Calculations on Ba2ZnB2O6 (R-3m) with GGA-PBEsol yield an energy of formation of -2.56 eV per atom.